Relaxed structures from a DFT study of these cases:
- cleavage on the (110) plane of CaO (Fm-3m)
- the (110) surface of CaO (Fm-3m)

They can include metastable forms, forms that only their symmetry keeps from distorting, and reference structures, such as a clean host or a free molecule. Many lattices were held, and may come from another functional. Learned potentials proposed many of the starting structures, and made any amorphous part.

A slab (9 Ca and 9 O atoms), relaxed in r2SCAN with the first 6 atoms held:
18
Lattice="3.3882 0 0 0 4.7916 0 0 0 26.1" pbc="T T F"
O 0 2.395 11.332
Ca 0 4.791 11.332
Ca 1.694 2.395 13.026
O 1.694 4.791 13.026
O 0 2.395 14.72
Ca 0 4.791 14.72
Ca 1.694 2.392 6.366
O 1.694 4.789 6.398
O 0 2.394 7.87
Ca 0 4.789 7.888
Ca 1.694 2.395 9.668
O 1.694 4.79 9.68
Ca 1.694 2.395 16.385
O 1.694 4.791 16.373
Ca 0 0 18.164
O 0 2.396 18.182
O 1.694 0.001 19.654
Ca 1.694 2.398 19.687

A slab (18 Ca and 18 O atoms), relaxed in r2SCAN with the first 12 atoms held:
36
Lattice="0 4.7916 0 -6.7764 0 0 0 0 26.1" pbc="T T F"
Ca -3.388 0 11.332
Ca 0 0 11.332
O -3.388 2.396 11.332
O 0 2.396 11.332
O -5.082 0 13.026
O -1.694 0 13.026
Ca -5.082 2.396 13.026
Ca -1.694 2.396 13.026
Ca -3.388 0 14.721
Ca 0 0 14.721
O -3.388 2.396 14.721
O 0 2.396 14.721
O -5.082 0 6.401
O -1.694 0 6.401
Ca -5.082 2.396 6.367
Ca -1.694 2.396 6.367
Ca -3.388 0 7.891
Ca 0 0 7.891
O -3.388 2.396 7.873
O 0 2.396 7.873
O -5.082 0 9.681
O -1.694 0 9.681
Ca -5.082 2.396 9.669
Ca -1.694 2.396 9.669
O -5.082 0 16.371
O -1.694 0 16.371
Ca -5.082 2.396 16.384
Ca -1.694 2.396 16.384
Ca -3.388 0 18.162
Ca 0 0 18.162
O -3.388 2.396 18.18
O 0 2.396 18.18
O -5.082 0 19.652
O -1.694 0 19.652
Ca -5.082 2.396 19.685
Ca -1.694 2.396 19.685

A slab (18 Ca and 18 O atoms), relaxed in r2SCAN with the first 8 atoms held:
36
Lattice="0 4.7916 0 -6.7764 0 0 0 0 27.7" pbc="T T F"
O -5.082 0 13.027
O -1.694 0 13.027
Ca -5.082 2.395 13.027
Ca -1.694 2.395 13.027
Ca -3.388 0 14.721
Ca 0 0 14.721
O -3.388 2.395 14.721
O 0 2.395 14.721
O -5.084 0 6.44
Ca -5.083 2.395 6.427
Ca -6.692 0 7.999
Ca -3.474 0 7.998
O -6.676 2.395 8.01
O -3.49 2.395 8.01
Ca -1.695 2.395 9.529
O -1.695 0 9.568
O -5.083 0 9.68
Ca -5.083 2.395 9.716
Ca -3.372 0 11.346
Ca -0.017 0 11.346
O -3.373 2.395 11.351
O -0.016 2.395 11.351
O -5.066 0 16.397
O -1.709 0 16.397
Ca -5.066 2.395 16.401
Ca -1.71 2.395 16.401
Ca 0.001 0 18.032
O -6.776 2.395 18.067
Ca -3.387 0 18.218
O -3.387 2.395 18.179
O -5.183 0 19.737
O -1.592 0 19.738
Ca -5.166 2.395 19.749
Ca -1.608 2.395 19.749
Ca -6.775 0 21.32
O -6.775 2.395 21.307
